First-principles data

[r2SCAN] La4NiPd3Zn2 (Cm): bulk elastic modulus = 78 GPa
[r2SCAN] SrIn2Ge2O8 (P-3): average electron effective mass = 0.39 m_e
[HSE06] monoclinic LaAuS2 (#7), point defect As_{S} (next to 2 Au), 1 out of 16 (remark: doubtful: the result may have an error that comes from the set-up or the analysis): maximum site-projected spin moment = 0.344 μB
[PET-OMAD-S (machine-learned potential)] monoclinic Sn2Ge3 (#5), point defect Bi_{Sn} (next to 2 Ge and 2 Sn), 1 out of 12: ΔE_sub = 0.52 eV
[SevenNet-l3i5 (machine-learned potential)] monoclinic HfZrTi2Ni4Si4 (#8) (remark: doubtful: it relaxed to a cell whose proportions differ from the given one's by over 8%): G_Hill = 41.94 GPa, Hill Young's modulus E_H = 115.9 GPa, maximum zone-centre phonon frequency ω_max of the modelled cell = 354.8 cm-1, energy of mixing ΔE_mix (reference states: HfTiNi2Si2 and ZrTiNi2Si2, both in space group Amm2) = -0.607 meV atom⁻¹, Poisson's ratio from the Hill-averaged bulk and shear moduli = 0.382, polycrystalline longitudinal sound velocity = 5.692 km s⁻¹
[HSE06] trigonal Sn2As2Se5 (#164): computed width of the largest electronic gap close to E_F = 0.330 eV, computed HOMO-LUMO energy gap ΔE_HL = 0.330 eV
[r2SCAN+D3(BJ)] NbMo8 (I4/mmm), (110) surface, 13.3 Å film: E_surf = 3.56 J/m²
[rev-vdW-DF2] cubic aluminum fluoride, point defect Al_{i}[0], 64-atom supercell, Al-rich conditions (remark: doubtful: it includes the strain energy of another functional's geometry): formation energy = 6.67 eV
[rev-vdW-DF2] monoclinic PbSn3Se4 (#6): harmonic mean of the directional hole effective masses = 0.109 m_e
[HSE06] (11-20)-oriented rhombohedral SrPdF6 surface (#166), t_film = 7.3 Å: CBM depth below vacuum = 5.81 eV
[MS-B86bl] (0001)-oriented trigonal Mn2Ga2Si surface (#164), t_film = 14.9 Å: magnetic moment per atom = 0.97 μB per atom
[rev-vdW-DF2] Cr4Al, (110) slab, approximately 9 Å thick, {310} in cubic notation, with molybdenum replacing the outermost chromium: average DOS within approximately ±0.2 eV of the Fermi level = 0.835 states/eV per atom
[LDA] BaSnCuSe3, (001) film, about 9 Å thick (on the ordered crystal's own axes), with Te for the outermost Se: average DOS within approximately ±0.2 eV of the Fermi level = 0.314 states/eV per atom
[r2SCAN] Sc2ZrN3 (P-3m1), (10-10) surface, 8.3 Å film: electron work function = 3.91 eV
[r2SCAN] Sr2FeNbO6 (P21/c), (010) surface, 11.1 Å film (remark: not the ground state): ionization energy = 5.24 eV
[LDA] (100)-oriented tetragonal ScHfTaO6 surface (#102), t_film = 9.6 Å: ionization energy = 7.87 eV
[B1WC] β-Ga2Se3 (Cc), Cd substituting for Ga (site 2 of 2), 1 in 20: computed width of the largest electronic gap close to E_F = 1.331 eV, total magnetization of the cell = 1 μB, maximum site-projected spin moment = 0.260 μB; vs observed: undoped Ga2Se3 (β, Cc): band gap 1.98 eV (300 K, electrical)
[optB88-vdW] trigonal AuInBi (#156), point defect Sn_{In} (site 1 of 3), 1 out of 12: average DOS within approximately ±0.4 eV of the Fermi level = 0.406 states/eV per atom
[r2SCAN] tetragonal SrCaPb4Sn2Te8 (#139): harmonic mean of the directional hole effective masses = 0.162 m_e, energy of mixing ΔE_mix (reference states: SrPb2SnTe4 and CaPb2SnTe4, both in space group P4/mmm) = 0.691 meV atom⁻¹
[HISS] (110)-oriented tetragonal Rh4Al surface (#87), t_film = 8.4 Å (remark: doubtful: it includes the strain energy of another functional's geometry): E_surf = 2.55 J/m²
[r2SCAN] antiperovskite Fe3ZnC: average DOS within approximately ±0.4 eV of the Fermi level = 0.796 states/eV per atom, DOS spin polarization near E_F = -57.71 %, maximum site-projected spin moment = 2.413 μB
[PBEsol] hexagonal Sr6CuAg5Zn6 (#189): computed band-gap energy = 0.00 eV
[WC] (100)-oriented monoclinic ZrNbNO3 surface (#4), t_film = 14.9 Å: computed band-gap energy = 2.55 eV
[LDA] trigonal NbW3S5Se3 (#156), point defect Vac_{W}[0] (site 3 of 3), 36-site supercell, all Δμ = 0 relative to the elemental phases (remark: doubtful: it includes the strain energy of another functional's geometry): formation energy = 5.50 eV
[MACE-MPA-0 (machine-learned potential)] orthorhombic MgCrPd6 (#47), point defect Cu_{Cr}, 1 out of 4: ΔE_sub = 0.14 eV
[PBEsol] (010)-oriented monoclinic Ag5Sn surface (#12), t_film = 8.8 Å: E_surf = 1.05 J/m²
[r2SCAN] (11-20)-oriented rhombohedral YScSe2 surface (#160), t_film = 5.7 Å: average DOS within approximately ±0.2 eV of the Fermi level = 0.627 states/eV per atom
[HSE06] monoclinic magnesium metavanadate (#12) (remark: doubtful: this method may have relaxed the cell to another structure than the given one): computed width of the largest electronic gap close to E_F = 4.103 eV, computed HOMO-LUMO energy gap ΔE_HL = 4.103 eV
[r2SCAN+rVV10] rhombohedral Hf2TaSe6 (#148): average DOS within approximately ±0.2 eV of the Fermi level = 0.403 states/eV per atom
[PET-OMAD-S (machine-learned potential)] IrPtPd2Ge4 (Pm): G_Hill = 57.79 GPa, Hill Young's modulus E_H = 154.2 GPa, maximum zone-centre phonon frequency ω_max of the modelled cell = 253.3 cm-1, energy of mixing ΔE_mix (reference states: IrPdGe2 and PtPdGe2, both in space group Pmn21) = -1.469 meV atom⁻¹, Poisson's ratio from the Hill-averaged bulk and shear moduli = 0.334, polycrystalline longitudinal sound velocity = 4.443 km s⁻¹
[SOGGA] tetragonal Ti2Nb5Mo (#139): computed band-gap energy = 0.00 eV
[r2SCAN] (110)-oriented orthorhombic YPtGa4 surface (#63), t_film = 8.1 Å: electron work function = 3.84 eV